Calculated properties

DFT-HSE06 run on hexagonal AlCd in #187, superlattice with a 3 + 3 repeat finished: mean atomic volume = 20 A^3/atom
DFT-PBEsol run on In10PN in P2/m (remark: doubtful: the cells may differ in a second way, such as a distortion that only some of them made, so their differences needn't come from the stated change) finished: lattice parameter c = 12.40 Å, conventional-cell β = 98.79 degrees